Formula	System	Functional	Remark	Maximum E_recoil over all Si atoms of the slab [eV]	Maximum E_recoil over all F atoms of the slab [eV]
Si(100)-(2×1), with one F on each dimer atom	one impact of a neutral 5 eV F atom, incident along the normal, aimed at a point 0.1 Å from the highest Si atom, on a line that passes 0.59 Å from F 1.5 Å above the top and 0.10 Å from Si at the top, slab at 0 K	r2SCAN molecular dynamics	the total energy wasn't well conserved; one trajectory, not a mean	2.57	3.32